First-principles data

## Ti3Cu3O [Fd-3m]
r2SCAN meta-GGA results
mass density: 6.68 g/cm3
E_compound − E_competing phases: 5 meV atom⁻¹
cohesive energy of the solid: 5.00 eV atom⁻¹
N(E_F): 0.61 per eV per atom

## Mg3MoO4(SO4)2 [I41/amd]
r2SCAN meta-GGA results
heat of formation: -2.14 eV atom⁻¹

## Na₃Pt₄Ga₇ [No. 71], interstitial hydrogen atom
r2SCAN meta-GGA results
binding energy of an extra hydrogen atom to the host lattice: -0.04 eV
change in cell volume induced by one extra hydrogen atom: 12.1 Å3
difference in total cell magnetic moment (with minus without one interstitial H atom): 0.00 Bohr magnetons

## LaBi₅Sb₂S₁₂ [No. 11]
r²SCAN+rVV10 results
magnetic moment per atom: 0.00 μB/atom

## tin selenide [No. 160]
the study of doping limits (r²SCAN+rVV10, against HSE06's band edges) results
p-type pinning level E_pin − E_VBM: -0.62 eV
n-type dopability limit below the conduction-band minimum (CBM): 0.18 eV

## Rb₄Sc₁₄Se₁₄S₇ [No. 12]
r2SCAN meta-GGA results
mass density: 3.85 g/cm3
E_compound − E_competing phases: 33 meV atom⁻¹
cohesive energy of the solid: 4.94 eV atom⁻¹
N(E_F): 0.27 per eV per atom

## KBaVO₄ [No. 62]
r2SCAN meta-GGA results
mass density: 4.07 g/cm3
E_compound − E_competing phases: -27 meV atom⁻¹
cohesive energy of the solid: 5.58 eV atom⁻¹

## Ca₂ThMoO₄(AsO₄)(PO₄) [No. 109]
HSE06 hybrid DFT results
calculated electronic band gap: 5.61 eV

## La₃Lu₂Al₃O₁₂ [No. 230]
HSE06 hybrid DFT results
heat of formation: -3.48 eV atom⁻¹

## Ga₂₃Sn₆IrO₄₈ [No. 8]
r²SCANh results
heat of formation: -2.00 eV atom⁻¹

## Ca₄AlSi₃ [No. 44]
GGA-PBEsol results
mass density: 2.33 g/cm3
E_compound − E_competing phases: 22 meV atom⁻¹
N(E_F): 0.39 per eV per atom

## PbBe₃ScAlO₇ [No. 36]
r2SCAN meta-GGA results
mass density: 5.40 g/cm3
cohesive energy of the solid: 6.12 eV atom⁻¹

## Ta₆AlBi [No. 123]
GGA-PBEsol results
heat of formation: -0.05 eV atom⁻¹

## Ti₂Mo₂Mn [No. 166], compare: elements
DFT-LDA results
calculated LDA band gap: 0.00 eV

## AgCuGaAlS₄ [No. 82], phosphorus replacing sulfur
r²SCAN+rVV10 results
room-temperature linewidth of the acceptor emission band: 0.21 eV

## Cs₂MgSiS₄ [No. 5]
HSE06 hybrid DFT results
calculated minimum direct band gap: 4.28 eV
mass density: 2.84 g/cm3
E_compound − E_competing phases: -5 meV atom⁻¹